TiNbV(110) surface (P4/nmm), 4.5 Å film; SCAN+rVV10 (remark: doubtful: it includes the strain energy of another functional's geometry); surface energy 2.34 J/m²
MgPb₂SSe₂(010) surface (Imm2), 5.9 Å film; HSE06 hybrid DFT; surface energy 0.09 J/m²
TiV2Ir (F-43m), (110) surface, 8.5 Å film; PET-OMat-S (machine-learned potential); surface energy 2.34 J/m²
V₂W(10-10) surface (P6₃/mmc), 8.5 Å film; DFT-LDA (remark: doubtful: it includes the strain energy of another functional's geometry); surface energy 3.33 J/m²
CsUAuSe3 (Cmcm), (110) surface, 8.0 Å film; r2SCAN meta-GGA (remark: doubtful: it includes the strain energy of another functional's geometry); surface energy 0.43 J/m²
Mg₂Nb₂O₇(110) surface (C2/m), 15.5 Å film; r2SCAN+SOC (remark: doubtful: it includes the strain energy of another functional's geometry); surface energy 0.78 J/m²
BaZn2Sb2 (P4/nmm), (100) surface, 10.1 Å film; DFT (PBEsol); surface energy 0.47 J/m²
YbAu₂(110) surface (I4/mmm), 12.9 Å film; DFT-LDA (remark: doubtful: it includes the strain energy of another functional's geometry); surface energy 0.88 J/m²
TeO₂(010) surface (Fdd2), 13.2 Å film; r2SCAN meta-GGA; surface energy 0.49 J/m²
Ca₃InN₃(001) surface (Cmcm), 10.0 Å film; vdW-DF-C09 (remark: doubtful: it includes the strain energy of another functional's geometry); surface energy 0.89 J/m²
SrFe₂P₂(101) surface (I4/mmm), 3.6 Å film; PBEsol+SOC; surface energy 1.61 J/m²
GdPt₂Ge₂(100) surface (P4/nmm), 8.5 Å film; PET-OMat-S (machine-learned potential); surface energy 1.22 J/m²
SrPdIn(001) surface (Pnma), 16.9 Å film; DFT (PBEsol); surface energy 0.93 J/m²
RhAsP(001) surface (P2₁), 13.7 Å film; DFT (PBEsol); surface energy 1.27 J/m²
Nb₂TiMoC₄(100) surface (I-4m2), 11.0 Å film; SOGGA (remark: doubtful: it includes the strain energy of another functional's geometry); surface energy 1.74 J/m²
AuGaS2 (Cc), (010) surface, 16.8 Å film; r2SCAN meta-GGA; surface energy 0.35 J/m²
GaSb(11-20) surface (R-3m), 8.7 Å film; HSE06 hybrid DFT (remark: doubtful: it includes the strain energy of another functional's geometry); surface energy 0.56 J/m²
NbCoAl (Pnma), (100) surface, 9.0 Å film; r2SCAN+rVV10; surface energy 2.80 J/m²
Sc₅Co(100) surface (C2/m), 15.2 Å film; r2SCAN meta-GGA; surface energy 1.16 J/m²
La₃GeS₂(11-20) surface (P-3m1), 8.5 Å film; DFT (PBEsol); surface energy 1.11 J/m²
Ta₂W₃(11-20) surface (R-3m), 9.0 Å film; r2SCAN meta-GGA; surface energy 3.21 J/m²
BaPt₂Ga₂(100) surface (P4/nmm), 8.9 Å film; DFT (PBEsol); surface energy 0.86 J/m²
TaMo (C2/m), (100) surface, 4.0 Å film; DFT-LDA (remark: doubtful: it includes the strain energy of another functional's geometry); surface energy 3.44 J/m²
Ag₂Zn₈Ga(001) surface (C2/m), 6.3 Å film; r2SCAN meta-GGA; surface energy 0.99 J/m²
CaBiO₂I(110) surface (Cmcm), 20.9 Å film; r2SCAN+rVV10; surface energy 0.81 J/m²
Nb₈Fe(010) surface (Fmmm), 4.8 Å film; HSE06 hybrid DFT (remark: doubtful: it includes the strain energy of another functional's geometry); surface energy 2.54 J/m²
Y₅RuIr₄(110) surface (P4/mmm), 9.6 Å film; r2SCAN meta-GGA; surface energy 1.55 J/m²
Sc2SbSe (Pnma), (001) surface, 20.2 Å film; PET-OMat-S (machine-learned potential); surface energy 1.01 J/m²
L21 MnCo₂Al(110) surface, 4.0 Å film; BEEF-vdW (remark: doubtful: it includes the strain energy of another functional's geometry); surface energy 2.46 J/m²
V₃W₅(110) surface (P4/mmm), 10.9 Å film; r2SCAN meta-GGA; surface energy 3.30 J/m²
LaNb2Al4 (I4/mmm), (100) surface, 3.5 Å film; HSE06 hybrid DFT (remark: doubtful: it includes the strain energy of another functional's geometry); surface energy 1.82 J/m²
Ca₄PBr₅(010) surface (C2/m), 4.2 Å film; DFT (PBEsol); surface energy 0.41 J/m²